Calculated properties

## thermal atomic layer deposition of iridium on the Ir(100) surface from Ir(EtCp)(cod) followed by O₂ and then H₂, doses: 10 Pa for 2 s then 100 Pa for 10 s then 100 Pa for 10 s, with 5 s purges, cod: 1,5-cyclooctadiene
a mean-field microkinetic model on r2SCAN+rVV10//rev-vdW-DF2 (worse than guessing on published processes) results
remark: this model missed its lab check; the model has no sink for the precursor's carbon, so any that stays limits growth; no growth of Ir, with solid C favoured; that may be false, as this functional puts deposition too far uphill
net growth per cycle (GPC) of Ir at 100 °C: 0.00 atoms/nm²